Within PBE0, the vacancy-hydrogen pair (Vac_{O}–Hᵢ) in cubic scandium(III) oxide (space group Ia3̄) (remark: the atom fills the vacancy) is found to have an E_b for (Vac_{O}-Hᵢ)⁺ formed from Vac_{O}²⁺ + Hᵢ⁻ (energy cost of separating the pair) of 2.87 eV and an E_b for (Vac_{O}-Hᵢ)⁰ formed from Vac_{O}⁺ + Hᵢ⁻ (energy cost of separating the pair) of 1.17 eV.